Simulation summary

r2SCAN meta-GGA run on MoSeTe, 2D form (remark: doubtful) finished: EA = 4.94 eV
DFT (PBEsol) run on GaN, (10-10) film, about 8 Å thick, with Al for the outermost Ga finished: EA = 3.68 eV
DFT-LDA run on chalcopyrite CuGaSe2, (110) face, thickness t = 7.9 Å finished: EA = 4.11 eV; vs experiment: CuGaSe2 (I-42d): electron affinity = 4 eV
r²SCAN+D3(BJ) run on orthorhombic ordered W0.5Mo0.5S2 (No. 59), 2D form, 1L finished: EA = 4.17 eV